In2O(PO4) (space group C2/m) | DD-RSH-CAM with spin-orbit coupling | calculated Eg^dir − Eg (DD-RSH-CAM): 0.68 eV
Sn3Ca4O10 (space group Cmce, no. 64) | r2SCANh | calculated VBM–CBM gap: 4.11 eV
C6H2N2TeBr2 (space group P2_1/c, no. 14) | r²SCAN | formation energy per atom: 0.22 eV/atom
neodymium monoantimonide (NdSb) (space group Fm-3m, no. 225) | r2SCAN+rVV10 | formation energy per atom: -1.45 eV/atom; vs experimental value: formation enthalpy = -58.8 kcal/mol (NaCl type)
Mg2Tb (space group P6_3/mmc, no. 194) | r²SCAN | −ΔE_rxn for N2 uptake: 7.54 eV per molecule | N2 uptake by weight in the first reaction step: 2.2 %
quadruple perovskite YCu3Fe4O12 (space group Im-3) | r²SCAN | maximum atomic magnetic moment μ_max: 3.35 μB | saturation magnetization: 0.84 T | Fermi-level spin polarization magnitude: 83 % | FM stabilisation energy against the most favourable competing order: 17 meV per magnetic atom
SnAgDy (space group P6_3mc, no. 186) | GGA-PBEsol (remark: 4f moments left out) | net magnetization: 0.00 μ_B/atom
rhodium monoboride (RhB) (space group P-6m2, no. 187) | r²SCAN | cell volume per atom: 10.4 Å³/atom